First-principles data

[r²SCAN+rVV10] bare NiSi(010), in the setting Pnma, whose b is the shortest axis, surface Ni atom (bonded to H and 5 Si, and to Si of the adsorbate; 0.2 Å above the adsorbate-free surface's top heavy atom) beside reacted SiH3Cl (split into SiH3 (on Ni and Si) and Cl (on Si)), coverage 0.89 per nm² (remark: the thin slab distorts; the surface is metastable, as it has a lower form; other products may be lower): interatomic distance between bonded Ni and H atoms = 1.60 Å, Ni-Si bond length (min) = 2.32 Å, longest Ni–Si bond length = 2.64 Å, Ni(surface)-Si(adsorbate) bond distance = 2.32 Å